Calculated properties

When an O atom (neighbours Ga at 1.87 Å (which has 4 O), Ga at 1.93 Å (4 O), In at 2.13 Å (6 O); 1.46 Å from the defect) at an O vacancy (charge +2; the missing O was bonded to 1 In and 2 Ga; nearest metals Ga at 1.7 Å, In at 2.4 Å, Ga at 2.9 Å, Ga at 3.0 Å and In at 3.4 Å) in amorphous In-Ga-Zn-O (In:Ga:Zn = 3:2:1) (1 eV broadening, energy scale calibrated to ZnO's measured peak) is calculated with r²SCAN with a full core hole (remark: such values missed their lab check; a learned potential made the glass; includes a lasting rearrangement of the glass), the onset of the O K-edge absorption (where the cross-section reaches 0.25 Mb) is 532.30 eV, the centroid of the O K-edge absorption (over 528 to 548 eV) is 538.23 eV, the peak energy of the O K-edge absorption (1st of 2 peaks) is 534.5 eV and the peak energy of the O K-edge absorption (2nd of 2 peaks) is 536.6 eV.
When the reaction Cu(CH3CH(CH2)CH3)* + H* → Cu* + CH3CH(CH3)CH3* on Al/Cu-terminated η2-CuAl(001) (axes b < c < a) is calculated with harmonic transition-state theory on r²SCAN+rVV10//rev-vdW-DF2 (remark: the same calculation in rev-vdW-DF2 missed its lab check on barriers), the log10 of the backward rate constant in s⁻¹ (300 °C, per site at unit coverages) is 5.5.
When the wet-etch reaction in which aqueous HF2⁻ breaks the Si-Si bond of silicon modeled as a SiH(SiH3)2-SiH3 cluster (no further explicit waters, etchant at 1 mol/L, direct path with no adduct) is calculated with DLPNO-CCSD(T)/CBS//B3LYP-D4 plus ωB97M-V/SMD solvation (remark: this method missed its lab check; B3LYP-D4 and ωB97M-V disagree, so the saddle may be misplaced; a lower path may exist; with so few waters the barrier may be far off), the Gibbs energy barrier at 25 °C (largest rise from the reactants or any minimum reached first) is 92.3 kJ/mol and the log10 of the Eyring rate per bond in s⁻¹ (25 °C, 1 mol/L of etchant) is -3.4.
We ran r²SCAN+rVV10 on the band of the rock of CH3 bonded to Si (mixed with the Si-N stretch of NH2 bonded to Si; the highest in wavenumber of 3 such; 3 modes per cell) at the reacting site after the step N-H* + SiMe3Cl → N-SiMe3* + HCl on β-Si3N4(0001) (NH2: 6.0 nm⁻², NH: 6.0 nm⁻²) (1.5 nm² cell) (remark: not checked against measurements; the product may have lower forms) and found that its infrared intensity (per cell, field normal to the surface) is 42 km/mol.